Computed values

When a (100) surface slab of Pd₃Co₄ (~10 Å thick ({211} of the parent cubic lattice), outermost Pd replaced by Pt) is calculated with GGA-PBEsol, the work function φ is 5.3 eV. When the (11-20) surface of Ni₂LaSi (R-3m) (8.0 Å slab) is calculated with rVV10, the work function φ is 3.9 eV. When the (11-20) surface of HfTiN2 (P-6m2) (9.1 Å film) is calculated with RPBE, the work function φ is 3.7 eV. We ran GGA-PBEsol on a (100) surface slab of In₄CuAg (approximately 10 Å thick) and found that its work function φ is 4.0 eV. We ran DFT-LDA on a free-standing 2D crystal of HfSeTe (P3m1) (layer number N = 1) and found that its work function φ is 5.0 eV. When the (10-10) surface of WN (P63mc) (10.0 Å film) is calculated with GGA-PBE, the work function φ is 4.7 eV. Measurements on WN (phase not stated) find a work function of 5 eV (capacitor top electrode material). When the (110) surface of CoMnHf₂ (P4/mmm) (6.6 Å slab) is calculated with GGA-PBE (remark: doubtful), the work function φ is 4.3 eV. When the (11-20) surface of ordered Ge₀.₅Sn₀.₅C (R3m) (3.4 Å slab) is calculated with WC, the work function φ is 4.1 eV. We ran GGA-PBEsol on the (001) surface of nickel monosilicide (Pmmn) (18.7 Å slab) and found that its work function φ is 4.6 eV. When NiSi (Pnma) is measured, the work function is 4.82 eV. When a sheet of Nb2Te3S is calculated with GGA-PBEsol, the work function φ is 5.1 eV. We ran GGA-PBE on a free-standing 2D crystal of GeTeSe and found that its work function φ is 5.1 eV. When the (10-10) surface of ZrTiN2 (R-3m) (3.6 Å film) is calculated with RPBE, the work function φ is 1.8 eV.